[r2SCAN molecular dynamics] initially bare monoclinic HfO2(-111), then modified (O replaced by 2 F: 5.3 per nm²), recoil ejection of HfF from the surface, kick along the outward normal to the group HfF as a whole, which has 3 Hf-O and 4 Hf-F bonds to the surface and whose Hf lies 1.86 Å below the highest atom, 1.31 nm² cell at 0 K, one trajectory after a recoil of 20.54 eV, the departing fragment being the kicked atoms with any ligands that hung on them, less any that have broken away (remark: may be off, as the trajectory didn't conserve energy well): rise of the leaving fragment at t = 113.55 fs = 3.51 angstrom, rise of the leaving fragment at t = 142.77 fs = 4.04 angstrom, rise of the leaving fragment at t = 171.8 fs = 4.54 angstrom, rise of the leaving fragment at t = 198.38 fs = 5.01 angstrom, rise of the leaving fragment at t = 234.59 fs = 5.54 angstrom